Relaxed structures from a DFT study of adsorbed atomic H on the (110) surface of RuAl (Pm-3m); unreconstructed, with the step along [1-11], on the vicinal (5 4 -1) surface with terraces 10.9 Å wide, one H per 10.3 Å of step

They can include metastable forms, forms that only their symmetry keeps from distorting, and reference structures, such as a clean host or a free molecule. Many lattices were held, and may come from another functional.

A slab (46 Al, 1 H and 46 Ru atoms), relaxed in PBEsol with the first 44 atoms held:
93
Lattice="10.3147 0 0 0 11.1412 0 0 0 24.1" pbc="T T F"
Al 0.86 7.162 5.496
Ru 3.438 7.162 5.496
Al 6.017 7.162 5.496
Ru 8.596 7.162 5.496
Ru 1.719 9.55 5.955
Al 4.298 9.55 5.955
Ru 6.876 9.55 5.955
Al 9.455 9.55 5.955
Ru 0 0.796 6.415
Al 2.579 0.796 6.415
Ru 5.157 0.796 6.415
Al 7.736 0.796 6.415
Al 0.86 3.183 6.874
Ru 3.438 3.183 6.874
Al 6.017 3.183 6.874
Ru 8.596 3.183 6.874
Ru 1.719 5.571 7.334
Al 4.298 5.571 7.334
Ru 6.876 5.571 7.334
Al 9.455 5.571 7.334
Ru 0 7.958 7.793
Al 2.579 7.958 7.793
Ru 5.157 7.958 7.793
Al 7.736 7.958 7.793
Al 0.86 10.345 8.253
Ru 3.438 10.345 8.253
Al 6.017 10.345 8.253
Ru 8.596 10.345 8.253
Ru 1.719 1.592 8.712
Al 4.298 1.592 8.712
Ru 6.876 1.592 8.712
Al 9.455 1.592 8.712
Ru 0 3.979 9.172
Al 2.579 3.979 9.172
Ru 5.157 3.979 9.172
Al 7.736 3.979 9.172
Al 0.86 6.366 9.631
Ru 3.438 6.366 9.631
Al 6.017 6.366 9.631
Ru 8.596 6.366 9.631
Ru 1.719 8.754 10.091
Al 4.298 8.754 10.091
Ru 6.876 8.754 10.091
Al 9.455 8.754 10.091
Al 2.577 11.134 10.534
Ru 5.152 11.135 10.539
Al 7.736 11.134 10.53
Ru 10.313 11.13 10.542
Al 0.859 2.376 10.973
Ru 3.436 2.383 10.984
Al 6.014 2.377 10.973
Ru 8.593 2.38 10.983
Ru 1.679 4.78 11.462
Al 4.254 4.79 11.492
Ru 6.836 4.777 11.467
Al 9.412 4.786 11.494
Al 7.722 7.144 11.927
Al 2.562 7.159 11.92
Ru 5.132 7.157 11.918
Ru 10.289 7.155 11.922
Al 0.837 9.529 12.405
Ru 3.416 9.546 12.372
Al 5.992 9.536 12.378
Ru 8.566 9.538 12.368
Ru 1.705 0.782 12.803
Al 4.285 0.782 12.828
Ru 6.859 0.78 12.795
Al 9.443 0.771 12.82
Al 7.744 3.148 13.208
Ru 0.007 3.166 13.233
Al 2.587 3.163 13.207
Ru 5.165 3.173 13.236
Al 0.759 5.582 13.778
Al 5.921 5.6 13.778
Ru 3.312 5.594 13.875
Ru 8.476 5.558 13.89
Ru 1.755 7.937 14.243
Al 9.466 7.935 14.212
Al 4.327 7.952 14.221
Ru 6.898 7.971 14.191
Ru 5.155 10.337 14.654
Ru 10.297 10.334 14.699
Al 2.596 10.378 14.653
Al 7.725 10.355 14.666
Al 0.81 1.561 15.079
Ru 3.397 1.642 15.079
Al 5.966 1.558 15.08
Ru 8.56 1.612 15.067
Ru 1.858 3.897 15.439
Ru 7.019 3.896 15.435
H 1.124 9.144 15.415
Al 4.454 3.945 15.503
Al 9.61 3.91 15.514

A slab (46 Al, 1 H and 46 Ru atoms), relaxed in PBEsol with the first 44 atoms held:
93
Lattice="10.3147 0 0 0 11.1412 0 0 0 24.1" pbc="T T F"
Al 0.86 7.162 5.496
Ru 3.438 7.162 5.496
Al 6.017 7.162 5.496
Ru 8.596 7.162 5.496
Ru 1.719 9.55 5.955
Al 4.298 9.55 5.955
Ru 6.876 9.55 5.955
Al 9.455 9.55 5.955
Ru 0 0.796 6.415
Al 2.579 0.796 6.415
Ru 5.157 0.796 6.415
Al 7.736 0.796 6.415
Al 0.86 3.183 6.874
Ru 3.438 3.183 6.874
Al 6.017 3.183 6.874
Ru 8.596 3.183 6.874
Ru 1.719 5.571 7.334
Al 4.298 5.571 7.334
Ru 6.876 5.571 7.334
Al 9.455 5.571 7.334
Ru 0 7.958 7.793
Al 2.579 7.958 7.793
Ru 5.157 7.958 7.793
Al 7.736 7.958 7.793
Al 0.86 10.345 8.253
Ru 3.438 10.345 8.253
Al 6.017 10.345 8.253
Ru 8.596 10.345 8.253
Ru 1.719 1.592 8.712
Al 4.298 1.592 8.712
Ru 6.876 1.592 8.712
Al 9.455 1.592 8.712
Ru 0 3.979 9.172
Al 2.579 3.979 9.172
Ru 5.157 3.979 9.172
Al 7.736 3.979 9.172
Al 0.86 6.366 9.631
Ru 3.438 6.366 9.631
Al 6.017 6.366 9.631
Ru 8.596 6.366 9.631
Ru 1.719 8.754 10.091
Al 4.298 8.754 10.091
Ru 6.876 8.754 10.091
Al 9.455 8.754 10.091
Al 2.576 11.137 10.527
Ru 5.152 11.135 10.539
Al 7.733 11.137 10.531
Ru 10.308 11.136 10.54
Al 0.857 2.381 10.975
Ru 3.434 2.384 10.985
Al 6.014 2.379 10.976
Ru 8.592 2.384 10.985
Ru 1.686 4.782 11.459
Al 4.263 4.79 11.486
Ru 6.846 4.779 11.459
Al 9.42 4.786 11.497
Al 7.724 7.147 11.929
Ru 5.133 7.159 11.922
Ru 10.291 7.154 11.922
Al 2.563 7.154 11.952
Al 0.836 9.536 12.37
Al 5.991 9.539 12.377
Ru 8.565 9.545 12.368
Ru 3.409 9.555 12.366
Ru 1.705 0.784 12.798
Al 4.284 0.788 12.823
Ru 6.858 0.781 12.802
Al 9.437 0.776 12.83
Ru 0.012 3.162 13.241
Al 2.585 3.171 13.213
Ru 5.163 3.182 13.236
Al 7.745 3.156 13.211
Al 0.794 5.577 13.767
Al 5.957 5.598 13.774
Ru 3.372 5.569 13.917
Ru 8.501 5.561 13.888
Al 9.463 7.932 14.218
Ru 1.73 7.985 14.242
Al 4.324 7.98 14.199
Ru 6.897 7.977 14.191
Ru 10.311 10.31 14.636
Al 2.578 10.371 14.67
Ru 5.152 10.35 14.65
Al 7.735 10.359 14.676
Al 0.783 1.528 15.082
Ru 3.386 1.632 15.073
Al 5.952 1.565 15.08
Ru 8.539 1.624 15.084
H 2.777 6.755 15.092
Ru 7.016 3.887 15.444
Ru 1.844 3.833 15.466
Al 4.457 3.922 15.516
Al 9.607 3.909 15.516

A slab (46 Al, 1 H and 46 Ru atoms), relaxed in PBEsol with the first 44 atoms held:
93
Lattice="10.3147 0 0 0 11.1412 0 0 0 24.1" pbc="T T F"
Al 0.86 7.162 5.496
Ru 3.438 7.162 5.496
Al 6.017 7.162 5.496
Ru 8.596 7.162 5.496
Ru 1.719 9.55 5.955
Al 4.298 9.55 5.955
Ru 6.876 9.55 5.955
Al 9.455 9.55 5.955
Ru 0 0.796 6.415
Al 2.579 0.796 6.415
Ru 5.157 0.796 6.415
Al 7.736 0.796 6.415
Al 0.86 3.183 6.874
Ru 3.438 3.183 6.874
Al 6.017 3.183 6.874
Ru 8.596 3.183 6.874
Ru 1.719 5.571 7.334
Al 4.298 5.571 7.334
Ru 6.876 5.571 7.334
Al 9.455 5.571 7.334
Ru 0 7.958 7.793
Al 2.579 7.958 7.793
Ru 5.157 7.958 7.793
Al 7.736 7.958 7.793
Al 0.86 10.345 8.253
Ru 3.438 10.345 8.253
Al 6.017 10.345 8.253
Ru 8.596 10.345 8.253
Ru 1.719 1.592 8.712
Al 4.298 1.592 8.712
Ru 6.876 1.592 8.712
Al 9.455 1.592 8.712
Ru 0 3.979 9.172
Al 2.579 3.979 9.172
Ru 5.157 3.979 9.172
Al 7.736 3.979 9.172
Al 0.86 6.366 9.631
Ru 3.438 6.366 9.631
Al 6.017 6.366 9.631
Ru 8.596 6.366 9.631
Ru 1.719 8.754 10.091
Al 4.298 8.754 10.091
Ru 6.876 8.754 10.091
Al 9.455 8.754 10.091
Al 2.575 11.136 10.531
Ru 5.15 11.134 10.536
Al 7.733 11.133 10.529
Ru 10.307 11.134 10.539
Al 0.855 2.375 10.978
Ru 3.427 2.386 10.992
Al 6.01 2.377 10.971
Ru 8.588 2.378 10.981
Ru 1.679 4.773 11.471
Al 4.252 4.786 11.497
Ru 6.836 4.778 11.467
Al 9.412 4.782 11.493
Al 2.561 7.146 11.92
Al 7.718 7.149 11.925
Ru 5.13 7.157 11.917
Ru 10.285 7.152 11.924
Al 0.83 9.531 12.374
Ru 3.407 9.54 12.368
Al 5.988 9.534 12.368
Ru 8.563 9.543 12.37
Ru 1.697 0.772 12.804
Al 4.274 0.782 12.812
Ru 6.856 0.775 12.794
Al 9.436 0.776 12.828
Al 2.593 3.143 13.247
Al 7.748 3.145 13.205
Ru 0.006 3.163 13.239
Ru 5.172 3.165 13.237
Al 0.758 5.583 13.786
Al 5.912 5.6 13.782
Ru 3.322 5.588 13.877
Ru 8.465 5.559 13.878
Al 9.457 7.931 14.221
Ru 1.729 7.958 14.185
Al 4.308 7.953 14.219
Ru 6.884 7.977 14.189
Ru 5.133 10.346 14.634
Ru 10.294 10.32 14.646
Al 2.555 10.334 14.667
Al 7.72 10.362 14.671
Al 0.805 1.541 15.082
Al 5.972 1.549 15.078
Ru 3.422 1.564 15.133
Ru 8.551 1.628 15.083
Ru 6.999 3.89 15.427
Ru 1.822 3.88 15.466
Al 4.414 3.91 15.494
Al 9.593 3.927 15.51
H 2.307 2.356 16.307

A slab (46 Al, 1 H and 46 Ru atoms), relaxed in PBEsol with the first 44 atoms held:
93
Lattice="10.3147 0 0 0 11.1412 0 0 0 24.1" pbc="T T F"
Al 0.86 7.162 5.496
Ru 3.438 7.162 5.496
Al 6.017 7.162 5.496
Ru 8.596 7.162 5.496
Ru 1.719 9.55 5.955
Al 4.298 9.55 5.955
Ru 6.876 9.55 5.955
Al 9.455 9.55 5.955
Ru 0 0.796 6.415
Al 2.579 0.796 6.415
Ru 5.157 0.796 6.415
Al 7.736 0.796 6.415
Al 0.86 3.183 6.874
Ru 3.438 3.183 6.874
Al 6.017 3.183 6.874
Ru 8.596 3.183 6.874
Ru 1.719 5.571 7.334
Al 4.298 5.571 7.334
Ru 6.876 5.571 7.334
Al 9.455 5.571 7.334
Ru 0 7.958 7.793
Al 2.579 7.958 7.793
Ru 5.157 7.958 7.793
Al 7.736 7.958 7.793
Al 0.86 10.345 8.253
Ru 3.438 10.345 8.253
Al 6.017 10.345 8.253
Ru 8.596 10.345 8.253
Ru 1.719 1.592 8.712
Al 4.298 1.592 8.712
Ru 6.876 1.592 8.712
Al 9.455 1.592 8.712
Ru 0 3.979 9.172
Al 2.579 3.979 9.172
Ru 5.157 3.979 9.172
Al 7.736 3.979 9.172
Al 0.86 6.366 9.631
Ru 3.438 6.366 9.631
Al 6.017 6.366 9.631
Ru 8.596 6.366 9.631
Ru 1.719 8.754 10.091
Al 4.298 8.754 10.091
Ru 6.876 8.754 10.091
Al 9.455 8.754 10.091
Al 2.576 11.136 10.529
Ru 5.151 11.135 10.538
Al 7.733 11.133 10.529
Ru 10.308 11.135 10.539
Al 0.856 2.377 10.976
Ru 3.429 2.386 10.992
Al 6.011 2.377 10.973
Ru 8.589 2.379 10.98
Ru 1.681 4.775 11.472
Al 4.255 4.786 11.496
Ru 6.838 4.778 11.467
Al 9.414 4.785 11.492
Al 2.562 7.149 11.92
Ru 5.131 7.159 11.917
Al 7.718 7.152 11.925
Ru 10.286 7.153 11.926
Al 0.832 9.534 12.373
Ru 3.41 9.543 12.366
Al 5.99 9.536 12.372
Ru 8.565 9.545 12.373
Ru 1.702 0.775 12.799
Al 4.279 0.787 12.816
Ru 6.86 0.776 12.796
Al 9.441 0.781 12.829
Al 2.595 3.144 13.248
Al 7.75 3.146 13.207
Ru 0.01 3.17 13.237
Ru 5.174 3.169 13.239
Al 0.765 5.592 13.794
Al 5.917 5.606 13.776
Ru 3.325 5.59 13.872
Ru 8.47 5.566 13.877
Al 9.463 7.939 14.224
Ru 1.735 7.968 14.186
Al 4.314 7.957 14.218
Ru 6.891 7.981 14.192
Ru 10.299 10.33 14.644
Ru 5.137 10.351 14.637
Al 2.562 10.347 14.663
Al 7.724 10.367 14.675
Al 0.83 1.55 15.082
Ru 3.434 1.576 15.133
Al 5.989 1.559 15.082
Ru 8.568 1.632 15.083
Ru 7.012 3.908 15.424
Ru 1.843 3.881 15.472
Al 4.439 3.934 15.493
Al 9.611 3.934 15.508
H 2.958 2.801 16.387

A slab (46 Al, 1 H and 46 Ru atoms), relaxed in PBEsol with the first 44 atoms held:
93
Lattice="10.3147 0 0 0 11.1412 0 0 0 24.1" pbc="T T F"
Al 0.86 7.162 5.496
Ru 3.438 7.162 5.496
Al 6.017 7.162 5.496
Ru 8.596 7.162 5.496
Ru 1.719 9.55 5.955
Al 4.298 9.55 5.955
Ru 6.876 9.55 5.955
Al 9.455 9.55 5.955
Ru 0 0.796 6.415
Al 2.579 0.796 6.415
Ru 5.157 0.796 6.415
Al 7.736 0.796 6.415
Al 0.86 3.183 6.874
Ru 3.438 3.183 6.874
Al 6.017 3.183 6.874
Ru 8.596 3.183 6.874
Ru 1.719 5.571 7.334
Al 4.298 5.571 7.334
Ru 6.876 5.571 7.334
Al 9.455 5.571 7.334
Ru 0 7.958 7.793
Al 2.579 7.958 7.793
Ru 5.157 7.958 7.793
Al 7.736 7.958 7.793
Al 0.86 10.345 8.253
Ru 3.438 10.345 8.253
Al 6.017 10.345 8.253
Ru 8.596 10.345 8.253
Ru 1.719 1.592 8.712
Al 4.298 1.592 8.712
Ru 6.876 1.592 8.712
Al 9.455 1.592 8.712
Ru 0 3.979 9.172
Al 2.579 3.979 9.172
Ru 5.157 3.979 9.172
Al 7.736 3.979 9.172
Al 0.86 6.366 9.631
Ru 3.438 6.366 9.631
Al 6.017 6.366 9.631
Ru 8.596 6.366 9.631
Ru 1.719 8.754 10.091
Al 4.298 8.754 10.091
Ru 6.876 8.754 10.091
Al 9.455 8.754 10.091
Al 2.573 11.139 10.529
Ru 5.151 11.135 10.539
Al 7.732 11.135 10.529
Ru 10.308 11.136 10.539
Al 0.855 2.38 10.977
Ru 3.429 2.384 10.99
Al 6.011 2.377 10.975
Ru 8.589 2.381 10.979
Ru 1.683 4.78 11.462
Al 4.259 4.781 11.487
Ru 6.842 4.777 11.461
Al 9.416 4.784 11.497
Al 2.56 7.15 11.937
Al 7.717 7.145 11.927
Ru 5.124 7.152 11.922
Ru 10.287 7.155 11.926
Al 0.826 9.539 12.377
Ru 3.399 9.55 12.362
Al 5.982 9.534 12.372
Ru 8.558 9.545 12.369
Ru 1.7 0.786 12.803
Al 4.278 0.781 12.823
Ru 6.856 0.776 12.8
Al 9.434 0.776 12.827
Ru 0.006 3.156 13.244
Al 2.585 3.177 13.228
Ru 5.167 3.17 13.239
Al 7.744 3.152 13.201
Al 0.778 5.573 13.765
Al 5.938 5.596 13.777
Ru 3.352 5.612 13.927
Ru 8.485 5.556 13.891
Al 9.453 7.937 14.219
Ru 1.718 7.993 14.194
Al 4.308 7.972 14.211
Ru 6.888 7.977 14.185
Ru 5.145 10.337 14.647
Ru 10.292 10.328 14.645
Al 2.565 10.36 14.668
Al 7.725 10.358 14.677
Al 0.796 1.539 15.102
Al 5.953 1.549 15.082
Ru 3.39 1.606 15.075
Ru 8.538 1.627 15.079
Ru 7.013 3.878 15.434
Ru 1.838 3.891 15.465
Al 4.442 3.893 15.511
Al 9.61 3.919 15.521
H 2.609 5.592 15.502

A slab (46 Al, 1 H and 46 Ru atoms), relaxed in PBEsol with the first 44 atoms held:
93
Lattice="10.3147 0 0 0 11.1412 0 0 0 24.1" pbc="T T F"
Al 0.86 7.162 5.496
Ru 3.438 7.162 5.496
Al 6.017 7.162 5.496
Ru 8.596 7.162 5.496
Ru 1.719 9.55 5.955
Al 4.298 9.55 5.955
Ru 6.876 9.55 5.955
Al 9.455 9.55 5.955
Ru 0 0.796 6.415
Al 2.579 0.796 6.415
Ru 5.157 0.796 6.415
Al 7.736 0.796 6.415
Al 0.86 3.183 6.874
Ru 3.438 3.183 6.874
Al 6.017 3.183 6.874
Ru 8.596 3.183 6.874
Ru 1.719 5.571 7.334
Al 4.298 5.571 7.334
Ru 6.876 5.571 7.334
Al 9.455 5.571 7.334
Ru 0 7.958 7.793
Al 2.579 7.958 7.793
Ru 5.157 7.958 7.793
Al 7.736 7.958 7.793
Al 0.86 10.345 8.253
Ru 3.438 10.345 8.253
Al 6.017 10.345 8.253
Ru 8.596 10.345 8.253
Ru 1.719 1.592 8.712
Al 4.298 1.592 8.712
Ru 6.876 1.592 8.712
Al 9.455 1.592 8.712
Ru 0 3.979 9.172
Al 2.579 3.979 9.172
Ru 5.157 3.979 9.172
Al 7.736 3.979 9.172
Al 0.86 6.366 9.631
Ru 3.438 6.366 9.631
Al 6.017 6.366 9.631
Ru 8.596 6.366 9.631
Ru 1.719 8.754 10.091
Al 4.298 8.754 10.091
Ru 6.876 8.754 10.091
Al 9.455 8.754 10.091
Al 2.573 11.135 10.532
Ru 5.149 11.137 10.539
Al 7.732 11.131 10.533
Ru 10.306 11.137 10.538
Al 0.858 2.376 10.977
Ru 3.432 2.379 10.98
Al 6.006 2.382 10.986
Ru 8.587 2.378 10.976
Ru 1.679 4.777 11.473
Al 4.258 4.782 11.494
Ru 6.834 4.782 11.468
Al 9.409 4.788 11.494
Al 2.565 7.147 11.924
Al 7.724 7.146 11.924
Ru 5.134 7.157 11.919
Ru 10.291 7.154 11.925
Al 0.83 9.537 12.377
Ru 3.407 9.539 12.366
Al 5.988 9.535 12.37
Ru 8.564 9.541 12.376
Ru 1.698 0.776 12.805
Al 4.278 0.776 12.825
Ru 6.854 0.774 12.802
Al 9.433 0.777 12.827
Al 2.581 3.138 13.208
Al 7.732 3.147 13.197
Ru 10.307 3.167 13.238
Ru 5.154 3.172 13.264
Al 0.763 5.583 13.784
Al 5.915 5.595 13.787
Ru 3.319 5.57 13.869
Ru 8.472 5.562 13.898
Al 4.308 7.939 14.213
Al 9.469 7.946 14.228
Ru 1.732 7.964 14.188
Ru 6.892 7.972 14.185
Ru 5.145 10.319 14.646
Ru 10.302 10.347 14.648
Al 2.57 10.345 14.668
Al 7.727 10.362 14.677
Al 5.961 1.541 15.087
Al 0.821 1.578 15.082
Ru 3.4 1.589 15.077
Ru 8.554 1.639 15.083
Ru 7.032 3.886 15.422
Ru 1.928 3.918 15.466
Al 9.65 3.928 15.519
Al 4.455 3.912 15.558
H 3.038 4.256 16.72

A slab (46 Al, 1 H and 46 Ru atoms), relaxed in PBEsol with the first 44 atoms held:
93
Lattice="10.3147 0 0 0 11.1412 0 0 0 24.1" pbc="T T F"
Al 0.86 7.162 5.496
Ru 3.438 7.162 5.496
Al 6.017 7.162 5.496
Ru 8.596 7.162 5.496
Ru 1.719 9.55 5.955
Al 4.298 9.55 5.955
Ru 6.876 9.55 5.955
Al 9.455 9.55 5.955
Ru 0 0.796 6.415
Al 2.579 0.796 6.415
Ru 5.157 0.796 6.415
Al 7.736 0.796 6.415
Al 0.86 3.183 6.874
Ru 3.438 3.183 6.874
Al 6.017 3.183 6.874
Ru 8.596 3.183 6.874
Ru 1.719 5.571 7.334
Al 4.298 5.571 7.334
Ru 6.876 5.571 7.334
Al 9.455 5.571 7.334
Ru 0 7.958 7.793
Al 2.579 7.958 7.793
Ru 5.157 7.958 7.793
Al 7.736 7.958 7.793
Al 0.86 10.345 8.253
Ru 3.438 10.345 8.253
Al 6.017 10.345 8.253
Ru 8.596 10.345 8.253
Ru 1.719 1.592 8.712
Al 4.298 1.592 8.712
Ru 6.876 1.592 8.712
Al 9.455 1.592 8.712
Ru 0 3.979 9.172
Al 2.579 3.979 9.172
Ru 5.157 3.979 9.172
Al 7.736 3.979 9.172
Al 0.86 6.366 9.631
Ru 3.438 6.366 9.631
Al 6.017 6.366 9.631
Ru 8.596 6.366 9.631
Ru 1.719 8.754 10.091
Al 4.298 8.754 10.091
Ru 6.876 8.754 10.091
Al 9.455 8.754 10.091
Al 2.571 11.136 10.538
Ru 5.15 11.135 10.539
Al 7.734 11.134 10.538
Ru 10.307 11.135 10.539
Al 0.858 2.372 10.981
Ru 3.438 2.381 10.98
Al 6.017 2.373 10.979
Ru 8.591 2.385 10.978
Ru 1.675 4.777 11.468
Al 4.254 4.786 11.495
Ru 6.834 4.78 11.468
Al 9.412 4.783 11.5
Al 2.562 7.145 11.923
Al 7.721 7.144 11.921
Ru 5.13 7.157 11.922
Ru 10.283 7.154 11.933
Al 0.843 9.518 12.343
Ru 3.404 9.544 12.382
Al 5.981 9.542 12.367
Ru 8.563 9.543 12.394
Ru 1.696 0.768 12.825
Al 4.279 0.774 12.829
Ru 6.854 0.774 12.815
Al 9.418 0.806 12.816
Al 2.591 3.15 13.195
Ru 5.17 3.168 13.24
Al 7.748 3.154 13.198
Ru 0.015 3.165 13.252
Al 0.764 5.595 13.788
Al 5.921 5.599 13.781
Ru 3.319 5.558 13.891
Ru 8.473 5.571 13.898
Al 4.303 7.935 14.223
Ru 1.734 7.967 14.178
Ru 6.887 7.986 14.173
Al 9.465 7.942 14.264
Ru 10.304 10.319 14.635
Al 2.564 10.348 14.712
Ru 5.148 10.318 14.65
Al 7.747 10.363 14.715
Al 0.773 1.521 15.117
Al 5.939 1.54 15.092
Ru 3.376 1.628 15.072
Ru 8.523 1.654 15.086
Ru 1.868 3.866 15.428
Ru 7.02 3.887 15.428
Al 4.462 3.924 15.514
Al 9.622 3.933 15.521
H 10.298 10.007 16.23

A slab (46 Al, 1 H and 46 Ru atoms), relaxed in PBEsol with the first 44 atoms held:
93
Lattice="10.3147 0 0 0 11.1412 0 0 0 24.1" pbc="T T F"
Al 0.86 7.162 5.496
Ru 3.438 7.162 5.496
Al 6.017 7.162 5.496
Ru 8.596 7.162 5.496
Ru 1.719 9.55 5.955
Al 4.298 9.55 5.955
Ru 6.876 9.55 5.955
Al 9.455 9.55 5.955
Ru 0 0.796 6.415
Al 2.579 0.796 6.415
Ru 5.157 0.796 6.415
Al 7.736 0.796 6.415
Al 0.86 3.183 6.874
Ru 3.438 3.183 6.874
Al 6.017 3.183 6.874
Ru 8.596 3.183 6.874
Ru 1.719 5.571 7.334
Al 4.298 5.571 7.334
Ru 6.876 5.571 7.334
Al 9.455 5.571 7.334
Ru 0 7.958 7.793
Al 2.579 7.958 7.793
Ru 5.157 7.958 7.793
Al 7.736 7.958 7.793
Al 0.86 10.345 8.253
Ru 3.438 10.345 8.253
Al 6.017 10.345 8.253
Ru 8.596 10.345 8.253
Ru 1.719 1.592 8.712
Al 4.298 1.592 8.712
Ru 6.876 1.592 8.712
Al 9.455 1.592 8.712
Ru 0 3.979 9.172
Al 2.579 3.979 9.172
Ru 5.157 3.979 9.172
Al 7.736 3.979 9.172
Al 0.86 6.366 9.631
Ru 3.438 6.366 9.631
Al 6.017 6.366 9.631
Ru 8.596 6.366 9.631
Ru 1.719 8.754 10.091
Al 4.298 8.754 10.091
Ru 6.876 8.754 10.091
Al 9.455 8.754 10.091
Al 2.577 11.134 10.533
Ru 5.153 11.137 10.538
Al 7.736 11.133 10.531
Ru 10.313 11.13 10.543
Al 0.86 2.377 10.974
Ru 3.439 2.383 10.983
Al 6.017 2.377 10.973
Ru 8.595 2.38 10.981
Ru 1.68 4.781 11.465
Al 4.256 4.789 11.493
Ru 6.838 4.777 11.466
Al 9.414 4.787 11.493
Al 7.721 7.145 11.926
Al 2.56 7.157 11.919
Ru 5.132 7.157 11.917
Ru 10.289 7.156 11.924
Al 0.841 9.531 12.405
Ru 3.418 9.547 12.368
Al 5.994 9.536 12.375
Ru 8.568 9.539 12.372
Ru 1.706 0.783 12.801
Al 4.283 0.781 12.828
Ru 6.86 0.778 12.797
Al 9.443 0.771 12.822
Al 7.746 3.146 13.204
Ru 0.009 3.168 13.233
Al 2.59 3.162 13.207
Ru 5.169 3.17 13.237
Al 0.757 5.586 13.782
Al 5.92 5.598 13.778
Ru 3.312 5.593 13.879
Ru 8.474 5.553 13.888
Ru 1.755 7.939 14.242
Al 9.447 7.926 14.203
Al 4.322 7.95 14.22
Ru 6.889 7.971 14.19
Ru 5.149 10.333 14.648
Ru 10.296 10.333 14.699
Al 2.581 10.367 14.658
Al 7.721 10.355 14.671
Al 0.809 1.561 15.077
Ru 3.395 1.637 15.079
Al 5.964 1.552 15.082
Ru 8.56 1.615 15.068
H 0.607 8.765 15.345
Ru 1.859 3.896 15.437
Ru 7.021 3.89 15.432
Al 4.455 3.937 15.504
Al 9.613 3.915 15.514

A slab (46 Al, 1 H and 46 Ru atoms), relaxed in PBEsol with the first 44 atoms held:
93
Lattice="10.3147 0 0 0 11.1412 0 0 0 24.1" pbc="T T F"
Al 0.86 7.162 5.496
Ru 3.438 7.162 5.496
Al 6.017 7.162 5.496
Ru 8.596 7.162 5.496
Ru 1.719 9.55 5.955
Al 4.298 9.55 5.955
Ru 6.876 9.55 5.955
Al 9.455 9.55 5.955
Ru 0 0.796 6.415
Al 2.579 0.796 6.415
Ru 5.157 0.796 6.415
Al 7.736 0.796 6.415
Al 0.86 3.183 6.874
Ru 3.438 3.183 6.874
Al 6.017 3.183 6.874
Ru 8.596 3.183 6.874
Ru 1.719 5.571 7.334
Al 4.298 5.571 7.334
Ru 6.876 5.571 7.334
Al 9.455 5.571 7.334
Ru 0 7.958 7.793
Al 2.579 7.958 7.793
Ru 5.157 7.958 7.793
Al 7.736 7.958 7.793
Al 0.86 10.345 8.253
Ru 3.438 10.345 8.253
Al 6.017 10.345 8.253
Ru 8.596 10.345 8.253
Ru 1.719 1.592 8.712
Al 4.298 1.592 8.712
Ru 6.876 1.592 8.712
Al 9.455 1.592 8.712
Ru 0 3.979 9.172
Al 2.579 3.979 9.172
Ru 5.157 3.979 9.172
Al 7.736 3.979 9.172
Al 0.86 6.366 9.631
Ru 3.438 6.366 9.631
Al 6.017 6.366 9.631
Ru 8.596 6.366 9.631
Ru 1.719 8.754 10.091
Al 4.298 8.754 10.091
Ru 6.876 8.754 10.091
Al 9.455 8.754 10.091
Al 2.576 11.139 10.53
Ru 5.153 11.136 10.538
Al 7.735 11.136 10.527
Ru 10.31 11.135 10.539
Al 0.86 2.378 10.977
Ru 3.433 2.385 10.991
Al 6.014 2.379 10.975
Ru 8.593 2.383 10.98
Ru 1.687 4.778 11.461
Al 4.265 4.784 11.49
Ru 6.848 4.778 11.459
Al 9.422 4.786 11.498
Al 7.725 7.145 11.928
Al 2.567 7.15 11.935
Ru 5.131 7.154 11.921
Ru 10.296 7.154 11.927
Al 0.83 9.542 12.376
Ru 3.405 9.55 12.365
Al 5.987 9.537 12.371
Ru 8.562 9.546 12.369
Ru 1.71 0.787 12.805
Al 4.289 0.781 12.822
Ru 6.866 0.779 12.797
Al 9.445 0.779 12.825
Ru 0.013 3.159 13.242
Al 2.594 3.178 13.234
Ru 5.174 3.172 13.241
Al 7.751 3.155 13.204
Al 0.8 5.576 13.774
Al 5.955 5.597 13.774
Ru 3.376 5.611 13.907
Ru 8.499 5.556 13.893
Al 9.463 7.941 14.219
Ru 1.725 7.995 14.19
Al 4.316 7.971 14.213
Ru 6.898 7.981 14.185
Ru 5.154 10.338 14.649
Ru 10.3 10.336 14.646
Al 2.573 10.359 14.67
Al 7.732 10.36 14.675
Al 0.816 1.546 15.1
Al 5.971 1.549 15.08
Ru 3.411 1.6 15.076
Ru 8.552 1.624 15.078
Ru 7.02 3.882 15.437
Ru 1.842 3.896 15.471
Al 4.451 3.885 15.511
Al 9.616 3.914 15.52
H 2.951 5.366 15.612
